First-principles data

Sc2Se3 (Fddd), Zr on Sc's site, site 16g at 0.12 0.12 0.04 by DFT-HSE06 (remark: further charges may be stable) -> charge-state transition level (+1/0) referenced to the VBM 1.44 eV, charge-state transition level (+1/0) under the CBM 0.02 eV
V7Ge (Pm-3), (100) face, top layer V2Ge, then V by DFT-r2SCAN -> electron work function 4.22 eV
CuMnCrO4 (Imma), (011) surface, ending in Cu over 3 O by DFT-r2SCAN -> electron work function 5.86 eV
SrCuSb (P63/mmc), La on Sr's site, in the growth that favours it most by r²SCAN+rVV10 with HSE06 band edges -> midgap formation energy 0.78 eV
Sr5Nb4O15 (P-3c1), (01-11) surface, ending in SrO2 (out of SrO3) over O (out of SrO3) and O, from the bulk band edges by DFT-HSE06 -> CBM depth below vacuum 1.85 eV
CuCaAs (P6_3/mmc), (0001) face, top layer half a plane of Ca, then CuAs, from the bulk band edges by DFT-HSE06 (remark: The ionisation energy lies outside the usual range, so it may be wrong) -> IP 1.39 eV
β-NaBH4 (P4_2/nmc), Ca incorporated on the Na sublattice, atomic chemical potentials pinned by the products of host decomposition by r²SCAN with HSE06 band edges -> formation energy in the +1 charge state with the Fermi level at the valence band maximum -3.70 eV, formation energy in the 0 charge state with the Fermi level at the valence band maximum 2.74 eV, formation energy in the -1 charge state with the Fermi level at the valence band maximum 9.91 eV
delafossite ScCuO2 (R-3m), Co incorporated on the Sc sublattice, defect formation energy minimized over growth conditions by r²SCAN with HSE06 band edges -> formation energy in the +1 charge state with the Fermi level at the valence band maximum 1.33 eV, formation energy in the 0 charge state with the Fermi level at the valence band maximum 0.79 eV, formation energy in the -1 charge state with the Fermi level at the valence band maximum 1.97 eV, formation energy in the -2 charge state with the Fermi level at the valence band maximum 5.25 eV
GdBiSn2O7 (Fd-3m), chemically disordered alloy by DFT-r2SCAN (remark: The cell didn't keep the structure that is given, since the atoms of one kind of site moved 0.21 Å together, so its values are those of a distorted form) -> V/N 13.5 Å3/atom
ordered Sc0.25Ga0.75N (Cm), Ga on the Sc site, defect formation energy minimized over growth conditions by r²SCAN with HSE06 band edges (remark: Its formation energy is below zero at every Fermi level, so either the crystal takes up this defect in bulk, or a competing phase that would limit it isn't listed) -> midgap formation energy -1.12 eV
C17H10AgF5N4O2 (P-1), S on F's site, site 2i at 0.39 0.67 0.2 by r²SCAN+rVV10 with HSE06 band edges -> number of unpaired electrons in the +1 charge state 0.00, number of unpaired electrons in the 0 charge state 1, number of unpaired electrons in the -1 charge state 0.00
Sr4MgFe3O12 (Im-3m), (211) surface, ending in O (out of 4 O) over half a plane of Sr2Fe2, O, half a plane of O and Sr2MgFeO2 and, on the other side, ending in half a plane of O over half a plane of Sr2Fe2, O, 3 O (out of 4 O) and Sr2MgFeO2 by DFT-r2SCAN -> average surface formation energy 1.28 J m-2, average isotropic surface stress (positive = tensile) 0.4 N/m
Mg5ZnO6 (C2/m), Li on Mg's site, site 4g at 0 0.33 0 by r²SCAN with HSE06 band edges (remark: further charges may be stable) -> number of unpaired electrons in the 0 charge state 1, number of unpaired electrons in the -1 charge state 0.00
Pd5Ni2 (I4/mmm), (101) face, top layer half a plane of Pd, then Pd and Ni by DFT-r2SCAN -> local magnetic moment of the topmost Pd atoms 0.36 μ_B, local magnetic moment of the topmost Ni atoms 1.10 μ_B
CaAl2SiO6 (Cc), Ce on Ca's site by r²SCAN with HSE06 band edges (remark: further charges may be stable) -> number of unpaired electrons in the +2 charge state 0.00, number of unpaired electrons in the +1 charge state 1, number of unpaired electrons in the 0 charge state 2
Mg3SrSiN4 (I4_1/a), Eu incorporated on the Sr sublattice, defect formation energy minimized over growth conditions by r²SCAN with HSE06 band edges -> formation energy in the +1 charge state with the Fermi level at the valence band maximum -1.47 eV, formation energy in the 0 charge state with the Fermi level at the valence band maximum 0.00 eV, formation energy in the -1 charge state with the Fermi level at the valence band maximum 3.75 eV, formation energy in the -2 charge state with the Fermi level at the valence band maximum 7.77 eV, formation energy in the -3 charge state with the Fermi level at the valence band maximum 12.02 eV
theta-Al2O3, defect pair of F incorporated on the O sublattice and Mg incorporated on the Al sublattice by DFT-HSE06 -> charge-state transition level (+1/0) referenced to the VBM 0.15 eV, charge-state transition level (+1/0) under the CBM 6.42 eV, charge-state transition level (0/-2) referenced to the VBM 6.43 eV, charge-state transition level (0/-2) under the CBM 0.14 eV
CoTiP (Pnma), (210) face, top layer P, then Ti by DFT-r2SCAN -> electron work function 4.32 eV
B0.927Ga0.073As (F-43m), chemically disordered alloy by DFT-r2SCAN -> V/N 14.3 Å3/atom
La3Ir0.5Sb0.5O7 (Cmcm), chemically disordered alloy by DFT-r2SCAN -> mean nearest-neighbour Ir–O distance 1.99 Å, mean nearest-neighbour Sb–O distance 2.00 Å
epsilon-InAu3, neutral vacancy on the In sublattice, in the indium-rich limit by DFT-r2SCAN (remark: ends as Au on In's site beside a vacancy of Au) -> formation energy of the unrelaxed defect 1.37 eV
WLi2Br6 (R-3) by r²SCAN+U+rVV10 -> μ_W 1.42 μ_B
CaB4O7 (Pmn21), interstitial O by DFT-HSE06 -> charge-state transition level (+1/0) referenced to the VBM 1.29 eV, charge-state transition level (+1/0) under the CBM 7.30 eV, charge-state transition level (0/-1) referenced to the VBM 4.28 eV, charge-state transition level (0/-1) under the CBM 4.30 eV, charge-state transition level (-1/-2) referenced to the VBM 4.37 eV, charge-state transition level (-1/-2) under the CBM 4.22 eV
ordered Hf1.5Zr1.5In (Pmmm), (001) face, top layer HfZr, then ZrIn by DFT-r2SCAN -> electron work function 3.97 eV
CsCa(N3)3·H2O (P-1), vacancy on the N sublattice, Wyckoff 2i, x = 0.04, y = 0.82, z = 0.45, at equilibrium with the decomposition phases by r²SCAN with HSE06 band edges -> midgap formation energy -0.21 eV
AgHfF5 (Immm), (001) surface, ending in F over AgHfF3 by DFT-r2SCAN -> γ_surf 0.24 J m-2
Ga4Ba3O9 (P-1), (100) face, top layer O, then Ba, Ba, O and O, from the bulk band edges by DFT-HSE06 -> CBM depth below vacuum 1.09 eV
ordered In0.75Al0.25As (P-43m), Si incorporated on the Al sublattice by r²SCAN+rVV10 with HSE06 band edges (remark: further charges may be stable) -> charge-state transition level (+1/0) referenced to the VBM 1.03 eV, charge-state transition level (+1/0) under the CBM 0.01 eV
NbLaNaKO5 (P4/nmm), vacancy on the La sublattice, defect formation energy minimized over growth conditions by r²SCAN with HSE06 band edges -> formation energy in the +2 charge state with the Fermi level at the valence band maximum 3.97 eV, formation energy in the +1 charge state with the Fermi level at the valence band maximum 4.81 eV, formation energy in the 0 charge state with the Fermi level at the valence band maximum 5.77 eV, formation energy in the -2 charge state with the Fermi level at the valence band maximum 8.43 eV, formation energy in the -3 charge state with the Fermi level at the valence band maximum 10.46 eV
half-Heusler BiRhZr, (110) face, top layer BiRhZr, then BiRhZr by DFT-r2SCAN -> γ_surf 1.47 J m-2
Y6P2TeSe3 (C2/m), (001) face, top layer half a plane of Te, then Y by DFT-r2SCAN -> electron work function 3.70 eV
KP (P2_12_12_1), (011) face, top layer K, then K and K, from the bulk band edges by r²SCAN+rVV10 -> CBM depth below vacuum 0.48 eV